Simulation summary

the reaction Si3H8* → SiH3SiH2* + SiH3* on Co/Si-terminated CoSi(100) precovered with 3.2 Me-amd per nm², 1.56 nm² cell, Me-amd: N,N'-dimethylacetamidinate by r2SCAN+rVV10//rev-vdW-DF2 (remark: the same calculation in rev-vdW-DF2 missed its lab check on clean surfaces' barriers; it may split as it lands; the layer has a lower arrangement that the search missed; the barrier may be far too high, as the path may not begin at the reactant's lowest pose; the barrier may be too low, as DFT didn't follow the whole path; the slab's lower magnetic state isn't used) -> E_TS − E_IS, with the adsorbed reactant as initial state 1.38 eV
a-In-Ga-O (cation ratio In:Ga = 1:2), Ga atom (bonded to 4 O; to 5 O without the defect; 3.17 Å from the defect) at an O vacancy holding one H (charge -1; as H on metal; the missing O was bonded to 2 In and 1 Ga; nearest metals Ga at 1.6 Å, In at 2.4 Å, In at 2.5 Å, Ga at 3.2 Å and Ga at 3.4 Å) by LAK on r2SCAN geometries (remark: such values missed their lab check; a learned potential made the glass; metals trap two of the electrons, and in HSE06 such forms are almost never as stable as charge +1; includes a lasting rearrangement of the glass) -> ⁷¹Ga NMR quadrupolar coupling parameter C_Q -29.6 MHz
(101)-oriented α-cristobalite SiO₂ with a single-silanol surface concentration of 4.9 × 10¹⁴ cm⁻², O atom (in C9H17N2O3Ti; bonded to C and O) of the adsorbed product of the step O-Ti(C5H5)(NMe2)2* + O3 → O-Ti(NMe2)2(C5H5O3)* (earlier: TiCp(NMe2)3 binds at O-H and loses NMe2 as HNMe2), at a coverage of 0.61/nm² by r2SCAN+rVV10 (remark: the product may have lower forms) -> bonded O–C distance 1.44 angstrom, O–O bond length 1.45 angstrom, z coordinate relative to the highest non-hydrogen atom of the slab without adsorbate 2.1 angstrom
TiSi (Pnma), Fe migration by the vacancy mechanism, on Ti's site, paired with a vacancy of Ti, axes b < c < a by optB86b-vdW on r2SCAN geometries (remark: not checked against measurements; activation energies built on it missed their lab check) -> activation energy for migration in the [010] direction 3.13 eV, upper bound on the barrier to 3D long-range migration, E_m 3.59 eV, highest saddle-point energy for solute jumps, relative to the most stable solute–vacancy pair 2.41 eV
a-In-Ga-O (cation ratio In:Ga = 1:5), O atom (neighbours Ga at 1.83 Å (which has 4 O), Ga at 1.87 Å (4 O), Ga at 1.87 Å (4 O)), pristine, quenched model 8, 1 eV broadening, energies calibrated against the measured ZnO peak by r2SCAN with a full core hole (remark: such values missed their lab check; a learned potential made the glass) -> oxygen K-edge photoabsorption onset (defined by σ reaching 0.25 Mb) 532.96 eV, centroid energy of the O K-edge absorption spectrum between 528 and 548 eV 538.96 eV, photon energy at the only peak of the oxygen K-edge X-ray absorption spectrum 536.7 eV
amorphous In-Ga-Zn-O (In:Ga:Zn = 1:3:6), O atom (bonded to 2 Ga and 1 Zn; 3.95 Å from the defect) at an O vacancy with one H 2.3 Å away (charge -1; as H on metal; the missing O was bonded to 1 Ga and 3 Zn; the metals nearest to the vacant site are Ga at 1.5 Å, Zn at 1.7 Å, Zn at 1.7 Å, Zn at 2.6 Å and In at 3.4 Å) by HSE06 on r2SCAN geometries (remark: such values missed their lab check; a learned potential made the glass; metals trap two of the electrons, and in HSE06 such forms are almost never as stable as charge +1) -> ¹⁷O quadrupolar coupling constant C_Q 4.61 MHz
grain boundary diffusion of Al along the Σ5 (310)[001] symmetric tilt grain boundary in fcc Ir by DFT-PBEsol (remark: the same calculation in r2SCAN missed its lab check) -> migration energy of the Al–vacancy pair on Ir sites along [001] 1.46 eV, migration energy of the Al–vacancy pair on Ir sites along [13̄0] 1.54 eV, Al interstitial(cy) migration barrier along [001] 2.02 eV, Al interstitial(cy) migration barrier along [13̄0] 1.56 eV
single Co adatom on Sb-substituted Ta(110) (Sb in 1/4 of the top layer) by transition-state theory on r2SCAN+rVV10 (remark: not checked against measurements; the adatom is metastable, as it's lower once it enters or rearranges the surface; the adatom is partly embedded, or the surface buckles under it; functionals disagree on its spin; the added element's arrangement is assumed; the prefactor is assumed, and may be tenfold off) -> rate constant k_ex(25 °C) per path for exchange with a surface atom 2.2e+06 s⁻¹, rate constant k_ex(100 °C) per path for exchange with a surface atom 4.2e+07 s⁻¹, rate constant k_ex(250 °C) per path for exchange with a surface atom 1.2e+09 s⁻¹, rate constant k_ex(400 °C) per path for exchange with a surface atom 7.4e+09 s⁻¹
interstitial O near the a-HfO₂/a-SiO₂ interface, d = 5.3 Å from interface 1 into a-HfO₂, bonding: 2 O (q = +2), 3 Hf (q = -2) by TASK (remark: one site in one model; a metastable level in HSE06; the glass itself may hold the carrier; the same calculation in HSE06 missed its lab check) -> defect level (+2/+1) above E_V of a-HfO₂ 0.24 eV
Sc(MeCp)3 adsorbed on Al/Sc-terminated Al3Sc(111) precovered with 2.5 CH3CH(CH2)CH3 per nm², 2.03 nm² of surface per periodic cell by rev-vdW-DF2 -> net Bader charge of the adsorbate -0.23 e, change in surface work function after adsorption -0.70 eV, upper end of the adsorbate's harmonic vibrational spectrum 3152 cm^-1
reaction Zr(N(CH3)2)(Cp)* → Zr(N(CH3)2)* + (Cp)* on Al-terminated D023-ZrAl3(110) by rev-vdW-DF2 (remark: this method puts whole depositions too far uphill) -> reaction energy with each species adsorbed separately 1.66 eV
F/1H-WSe₂ (one F atom, free-standing monolayer, one top-side V_Se), landed via the lower side by RPBE-D3(0) on r2SCAN+rVV10 geometries -> total magnetic moment 1 μB
MoP (P6̄m2, No. 187), Ge atom occupying a P lattice site (Ge_P), element-rich limits at μ_i = μ_i(pure element) or where a vacancy formation energy reaches zero, other compounds neglected by optB86b-vdW on r2SCAN geometries (remark: not checked against measurements) -> heat of solution of bulk germanium at the Mo-rich limit -0.13 eV, heat of solution of bulk germanium at the P-rich limit 1.24 eV
cadmium-doped wurtzite ZnS (16.7% of cation sites), σ = 0, Zn₄₀Cd₈S₄₈ SQS (one configuration), lowest path found for P reversal of 48 f.u., no constraint on the path by DFT (LDA) (remark: not checked against measurements) -> barrier height for polarization switching 85.2 meV per formula unit
one Br atom on free-standing monolayer 1H-MoS₂ with O in place of one S of the upper face by transition-state theory on RPBE-D3(0) on r2SCAN+rVV10 geometries (remark: not checked against measurements; bonds of the sheet break open; new bonds form within the sheet; the atom probably desorbs more easily than it passes; rough, by a factor of ten or more; no tunnelling) -> lg k (s⁻¹) for through-sheet crossing from the site reached on landing from above, 25 °C -134.5, lg k (s⁻¹) for through-sheet crossing from the site reached on landing from above, 400 °C -53.4
bare Mo(110), C atom (bonded to H and 2 C, and to Mo of the surface; one of 2 alike) of intact adsorbed Pt(MeCp)Me3, coverage 0.89 per nm² by r2SCAN ΔSCF on r2SCAN+rVV10 geometries (remark: not checked against measurements; partly dissociated, with a bond stretched by over 18%) -> core-level C 1s binding-energy shift (relative to C bonded to H, 2 C and Pt in gaseous Pt(MeCp)Me3, C-C 1.43 Å, C-Pt 2.33 Å, after adding the adsorbate-free surface's work function) -1.46 eV, initial-state part of the C 1s shift (relative to C bonded to H, 2 C and Pt in gaseous Pt(MeCp)Me3, C-C 1.43 Å, C-Pt 2.33 Å, after adding the adsorbate-free surface's work function) 0.88 eV, final-state (screening) part of the C 1s shift (relative to C bonded to H, 2 C and Pt in gaseous Pt(MeCp)Me3, C-C 1.43 Å, C-Pt 2.33 Å, after adding the adsorbate-free surface's work function) -2.34 eV
a-InGaZnO₄ obtained at a quenching rate of 3 K ps⁻¹, O atom (bonded to 2 Ga and 1 Zn; 3.25 Å from the defect) at an O vacancy with one H 3.7 Å away (charge -1; as H on metal; the missing O was bonded to 1 In, 1 Ga and 2 Zn; the metals nearest to the vacant site are Ga at 1.2 Å, Ga at 1.7 Å, Ga at 2.8 Å, Zn at 3.0 Å and In at 3.3 Å) by HSE06 on r2SCAN geometries (remark: such values missed their lab check; a learned potential made the glass; it may ionize in a larger cell; metals trap two of the electrons, and in HSE06 such forms are almost never as stable as charge +1) -> ¹⁷O quadrupolar coupling constant C_Q 5.21 MHz
a-Si:H supercell of composition H₁₂Si₁₀₈ (hydrogen atomic fraction 10%), one NH3 molecule, at one cell's bottleneck, in a ring of 16 Si atoms, centred 0.81 Å from the nearest atom of the undisturbed glass, closest contact H to H 1.64 Å, at the transition state by r2SCAN+rVV10 (remark: a learned potential made the glass; for the intact gas, which may also react with the glass) -> ω_harm of the guest (7th highest mode, fixed host) 780 cm^-1, ω_harm of the guest (8th highest mode, fixed host) 700 cm^-1, ω_harm of the guest (9th highest mode, fixed host) 460 cm^-1, ω_harm of the guest (10th highest mode, fixed host) 290 cm^-1, ω_harm of the guest (11th highest mode, fixed host) 180 cm^-1
Si₃Ge (P-4m2) with a substitutional Cd concentration of 7.5×10²⁰/cm³ (6.25% of Ge lattice sites), chemically ordered alloy, periodic neutral impurities, r2SCAN lattice of the undoped host, spin-orbit coupling neglected by DFT-r2SCAN (remark: not checked against measurements; its carriers are neither clearly free nor bound; the valence band edge is ill-defined) -> doping-induced shift of the lowest VBM-derived level -0.595 eV, spectral weight w of the lowest-lying state split from the VB edge 25 %, shift caused by doping in the second lowest of the levels split from the top of the valence band 0.331 eV, VBM spectral weight (second split component from the bottom) 73 %
SiO2 on Si(001) under 1.5% biaxial compression, added O atom (bonded to 2 Si at 1.62 Å with an angle of 155°; 8.1 Å into the Si from the interface) at interstitial O (charge 0; 8.1 Å into the Si from the interface) in a stack by r2SCAN ΔSCF on HSE06 geometries (remark: atoms' shifts narrowly missed their lab check; one small model of the interface; includes this model's interface dipole) -> E_B − ⟨E_B⟩ for O 1s (average taken inside the amorphous SiO₂ without the defect) -1.96 eV
β-Si3N4(0001) with 6.0 NH2 and 6.0 NH per nm², band of the N-H stretch of weakly hydrogen-bonded NH bonded to two Si (one mode per cell) at the reacting site after the step N-HfCl3* + N2H4 → N-HfCl2(NHNH2)* + HCl (earlier: HfCl4 binds at N-H and loses Cl as HCl), 1.5 nm² cell by r2SCAN+rVV10 (remark: the product may have lower forms) -> mean length of the bonds involved in the stretch 1.019 angstrom, bond-parallel Cartesian force constant k_∥ between the two bonded atoms 39.1 eV/Å², hydrogen-bonded H···Cl separation 2.67 angstrom
Al(CH₂CHCH₂)(CH₃)(a) → Al(CH₃)(a) + CH₂CHCH₂(a) at the Al-terminated Ni₂Al₃(101̄1) surface by rev-vdW-DF2 (remark: this method missed its lab check) -> E_TS − E_IS, with the adsorbed reactant as initial state 0.30 eV
amorphous In-Ga-Zn-O (In:Ga:Zn = 3:1:1), O atom (bonded to 3 In; 3.58 Å from the defect) at an O vacancy (charge +2; the missing O was bonded to 3 In and 1 Zn; nearest metals Zn at 2.1 Å, In at 2.3 Å, In at 2.4 Å, In at 2.6 Å and Ga at 3.8 Å) by HSE06 on r2SCAN geometries (remark: such values missed their lab check; a learned potential made the glass) -> ¹⁷O quadrupolar coupling constant C_Q 5.70 MHz
initially bare Si(100), with buckled dimers (p(2×2)), after adding 10.2 Cl per nm², one impact of a neutral 25 eV Kr atom, incident along the normal, aimed at a point 0.1 Å from the highest Si atom, on a line that passes 1.85 Å from Cl 1.0 Å above the top and 0.10 Å from Si at the top, slab at 0 K, depths below the host's highest atom, negative above it by r2SCAN molecular dynamics (remark: one trajectory, not a mean) -> kinetic energy of the substrate at t = 77.1 fs 11.01 eV, kinetic energy of the substrate at t = 119.1 fs 11.43 eV, kinetic energy of the substrate at t = 245.1 fs 8.79 eV, kinetic energy of the substrate at t = 371.1 fs 7.71 eV, kinetic energy of the substrate at t = 497.1 fs 6.65 eV, kinetic energy of the substrate at t = 623.1 fs 5.83 eV